We ran r²SCAN+SOC on CeCrB4 (Pbam, #55) and found that its magnetocrystalline anisotropy K is 0.10 MJ/m³ and its magnetocrystalline anisotropy energy is 0.040 meV per magnetic atom.

When MnGa2WO8 (Cmmm, #65) is calculated with r²SCAN+SOC, the magnetocrystalline anisotropy K is 0.046 MJ/m³ and the magnetocrystalline anisotropy energy is 0.035 meV per magnetic atom.

We ran r²SCAN+SOC on MoCoNi3 (Cm, #8) and found that its magnetocrystalline anisotropy K is 0.26 MJ/m³, its magnetocrystalline anisotropy energy is 0.094 meV per magnetic atom, its magnetocrystalline anisotropy field μ₀H_A is 1.5 T, its magnetic hardness parameter κ is 1.29 and its theoretical limit of the magnetic energy product (BH)_max is 39 kJ/m³.

We ran r²SCAN+SOC on Mg2CrRh9 (P4/mmm, #123) and found that its magnetocrystalline anisotropy K is 0.080 MJ/m³ and its magnetocrystalline anisotropy energy is 0.083 meV per magnetic atom.

We ran r²SCAN+SOC on Ti5Fe4Pd (P4/mmm) and found that its magnetocrystalline anisotropy K is -0.19 MJ/m³ and its magnetocrystalline anisotropy energy is -0.042 meV per magnetic atom.

We ran r²SCAN+SOC on MnIr3Al2 (P4/mmm, #123) and found that its magnetocrystalline anisotropy K is -0.54 MJ/m³ and its magnetocrystalline anisotropy energy is -0.28 meV per magnetic atom.

When ScCoSn (Cmcm, #63) is calculated with r²SCAN+SOC, the magnetocrystalline anisotropy K is 0.13 MJ/m³ and the magnetocrystalline anisotropy energy is 0.044 meV per magnetic atom.

We ran r²SCAN+SOC on TiCrSi (P-62m, #189) and found that its magnetocrystalline anisotropy K is -0.57 MJ/m³ and its magnetocrystalline anisotropy energy is -0.15 meV per magnetic atom.

When TaMn2Fe5 (I4/mmm, #139) is calculated with r²SCAN+SOC, the magnetocrystalline anisotropy K is 1.22 MJ/m³ and the magnetocrystalline anisotropy energy is 0.11 meV per magnetic atom.

We ran r²SCAN+SOC on NiPd5Zn4 (P4/mmm) and found that its magnetocrystalline anisotropy K is -0.27 MJ/m³ and its magnetocrystalline anisotropy energy is -0.23 meV per magnetic atom.

When FeNi12Ga3 (P4/mmm, #123) is calculated with r²SCAN+SOC, the magnetocrystalline anisotropy K is -0.052 MJ/m³ and the magnetocrystalline anisotropy energy is -0.0095 meV per magnetic atom.

We ran r²SCAN+SOC on Ti5TaCo4 (P4/mmm, #123) and found that its magnetocrystalline anisotropy K is 0.28 MJ/m³, its magnetocrystalline anisotropy energy is 0.063 meV per magnetic atom, its magnetocrystalline anisotropy field μ₀H_A is 2.6 T, its magnetic hardness parameter κ is 2.14 and its theoretical limit of the magnetic energy product (BH)_max is 16 kJ/m³.

We ran r²SCAN+SOC on RuPd12Pt3 (P4/mmm, #123) and found that its magnetocrystalline anisotropy K is -0.75 MJ/m³ and its magnetocrystalline anisotropy energy is -1.1 meV per magnetic atom.

When Fe3Rh2Pd3 (Pmmm, #47) is calculated with r²SCAN+SOC, the magnetocrystalline anisotropy K is 0.37 MJ/m³, the magnetocrystalline anisotropy energy is 0.086 meV per magnetic atom, the magnetocrystalline anisotropy field μ₀H_A is 0.68 T, the magnetic hardness parameter κ is 0.50 and the theoretical limit of the magnetic energy product (BH)_max is 365 kJ/m³.

We ran r²SCAN+SOC on FeNi (C2/m, #12) and found that its magnetocrystalline anisotropy K is 0.52 MJ/m³, its magnetocrystalline anisotropy energy is 0.036 meV per magnetic atom, its magnetocrystalline anisotropy field μ₀H_A is 0.70 T, its magnetic hardness parameter κ is 0.43 and its theoretical limit of the magnetic energy product (BH)_max is 645 kJ/m³. Experimentally, FeNi (L1_0, P4/mmm) has a magnetic anisotropy constant of 1.3 MJ/m³ (uniaxial Ku, partially ordered, order parameter 0.4).

We ran r²SCAN+SOC on Co12Zn2P7 (P-6, #174) and found that its magnetocrystalline anisotropy K is -0.18 MJ/m³ and its magnetocrystalline anisotropy energy is -0.086 meV per magnetic atom.